{"formula": "Al6P5As", "sg": "Pmm2, #25", "xc": "LDA", "directionally averaged hole effective mass (harmonic mean) [m₀]": 0.422}
{"formula": "TaNb3Co4Si4", "sg": "P-43m", "xc": "M06-SX", "directionally averaged hole effective mass (harmonic mean) [m₀]": 0.619, "energy of mixing ΔE_mix (reference states: NbCoSi and TaCoSi, both in space group F-43m) [meV per atom]": -0.169}
{"formula": "ZnCd3SSe2Te", "sg": "P1, #1", "xc": "r²SCAN", "directionally averaged hole effective mass (harmonic mean) [m₀]": 0.272, "G_VRH [GPa]": 18.00, "isotropic Young's modulus in the Voigt–Reuss–Hill (VRH) scheme [GPa]": 48.54, "maximum zone-centre vibrational frequency of the computational cell [cm⁻¹]": 275.0, "energy of mixing ΔE_mix (reference states: Zn4SSe2Te and Cd4SSe2Te, both in space group I-4) [meV per atom]": 4.341, "isotropic Poisson ratio (VRH)": 0.348}
{"formula": "Li2BeGeSe4", "sg": "I-4, #82", "xc": "PBEsol", "directionally averaged hole effective mass (harmonic mean) [m₀]": 0.444, "G_VRH [GPa]": 18.62, "isotropic Young's modulus in the Voigt–Reuss–Hill (VRH) scheme [GPa]": 48.60, "stiffness matrix element C11 [GPa]": 62.41, "stiffness matrix element C12 [GPa]": 25.22}
{"formula": "TlGaF4", "sg": "P4/mmm, #123", "xc": "TASK", "directionally averaged hole effective mass (harmonic mean) [m₀]": 1.228}
{"formula": "B2Al2NAs2P", "sg": "P1, #1", "xc": "MS1", "directionally averaged hole effective mass (harmonic mean) [m₀]": 0.317, "energy of mixing ΔE_mix (reference states: B2Al2NP3 and B2Al2NAs3, both in space group C2) [meV per atom]": -9.467}
{"formula": "NaIrSe2", "sg": "P-3m1, #164", "xc": "TASK", "directionally averaged hole effective mass (harmonic mean) [m₀]": 0.899}
{"formula": "AgZnCl3", "sg": "Cmc21", "xc": "vdW-DF2", "directionally averaged hole effective mass (harmonic mean) [m₀]": 2.972, "G_VRH [GPa]": 3.96, "isotropic Young's modulus in the Voigt–Reuss–Hill (VRH) scheme [GPa]": 11.15, "isotropic Poisson ratio (VRH)": 0.408}
{"formula": "Sr2HfPtO6", "sg": "C2/m, #12", "xc": "r²SCAN", "remark": "doubtful", "directionally averaged hole effective mass (harmonic mean) [m₀]": 2.996}
{"formula": "half-Heusler TaIrSn", "xc": "PBEsol", "directionally averaged hole effective mass (harmonic mean) [m₀]": 0.691, "G_VRH [GPa]": 80.32, "isotropic Young's modulus in the Voigt–Reuss–Hill (VRH) scheme [GPa]": 212.3, "stiffness matrix element C11 [GPa]": 294.3, "stiffness matrix element C12 [GPa]": 150.6}
{"formula": "Ca2ScNbO6", "sg": "Fm-3m, #225", "xc": "AK13", "remark": "doubtful", "directionally averaged hole effective mass (harmonic mean) [m₀]": 1.536}
{"formula": "Cs2TaOBr4Cl", "sg": "I4mm, #107", "xc": "LDA", "remark": "doubtful", "directionally averaged hole effective mass (harmonic mean) [m₀]": 0.820}
{"formula": "HgZn2Te3", "sg": "C2221, #20", "xc": "PBEsol", "directionally averaged hole effective mass (harmonic mean) [m₀]": 0.112, "G_VRH [GPa]": 20.20, "isotropic Young's modulus in the Voigt–Reuss–Hill (VRH) scheme [GPa]": 53.05, "isotropic Poisson ratio (VRH)": 0.313, "polycrystalline P-wave velocity [km s⁻¹]": 3.351}
{"formula": "BaY2O4", "sg": "Fd-3m", "xc": "PBEsol", "directionally averaged hole effective mass (harmonic mean) [m₀]": 1.375, "G_VRH [GPa]": 33.84, "isotropic Young's modulus in the Voigt–Reuss–Hill (VRH) scheme [GPa]": 92.29, "stiffness matrix element C11 [GPa]": 139.7, "stiffness matrix element C12 [GPa]": 99.30, "experiment": "BaY2O4 (orthorhombic, Pnma): Young's modulus 108 GPa"}
{"formula": "Y2ScGaN4", "sg": "Pmmm, #47", "xc": "LDA", "directionally averaged hole effective mass (harmonic mean) [m₀]": 0.308}
{"formula": "Ta3NbN4O4", "sg": "Cm, #8", "xc": "PBEsol", "remark": "doubtful", "directionally averaged hole effective mass (harmonic mean) [m₀]": 1.091}
{"formula": "Al2SeSH2", "sg": "P1, #1", "xc": "rVV10", "remark": "doubtful", "directionally averaged hole effective mass (harmonic mean) [m₀]": 2.400}
{"formula": "Cd2Be2SSe3", "sg": "Amm2, #38", "xc": "r²SCAN", "directionally averaged hole effective mass (harmonic mean) [m₀]": 0.367}
{"formula": "Cu2InAlO4", "sg": "P2/m, #10", "xc": "r²SCAN", "directionally averaged hole effective mass (harmonic mean) [m₀]": 1.181, "G_VRH [GPa]": 58.57, "isotropic Young's modulus in the Voigt–Reuss–Hill (VRH) scheme [GPa]": 156.8, "isotropic Poisson ratio (VRH)": 0.338, "polycrystalline P-wave velocity [km s⁻¹]": 6.390}
{"formula": "Ag4TiGeS6", "sg": "P1, #1", "xc": "PBEsol", "remark": "doubtful", "directionally averaged hole effective mass (harmonic mean) [m₀]": 0.925}
{"formula": "MgZnSb2O7", "sg": "C2", "xc": "r2SCAN+D3(BJ)-ATM", "remark": "doubtful", "directionally averaged hole effective mass (harmonic mean) [m₀]": 3.516}
{"formula": "ordered In2Se0.5S2.5", "sg": "Cm, #8", "xc": "HSE06+D3(BJ)", "directionally averaged hole effective mass (harmonic mean) [m₀]": 1.292, "maximum zone-centre vibrational frequency of the computational cell [cm⁻¹]": 334.9, "energy of mixing ΔE_mix (reference states: In2S3 and In2Se3, both in space group Cm) [meV per atom]": 4.680}
{"formula": "Cd5MgSTe5", "sg": "P3m1, #156", "xc": "r²SCAN", "directionally averaged hole effective mass (harmonic mean) [m₀]": 0.305}
{"formula": "Ba3Zn2O5", "sg": "Immm, #71", "xc": "r2SCAN+rVV10", "remark": "doubtful", "directionally averaged hole effective mass (harmonic mean) [m₀]": 1.774}